DFT results

GFN1-xTB (tight binding) gives rutile (TiO₂) (-1% biaxial strain in the (001) plane) a calculated direct band gap of 1.464 eV. In experiments on unstrained TiO2 (rutile, P42/mnm), the smallest direct gap is 3.2 eV.
PET-MAD-S 1.6 (machine-learned potential) gives TaP (space group I41md) (on the lattice of TaAs) a C44 of 91.12 GPa, an isotropic Poisson ratio (VRH) of 0.257, a vL (polycrystal) of 5.258 km/s, an aggregate shear-wave velocity VS of 3.009 km/s and a Debye temperature derived from elastic moduli of 384.6 K.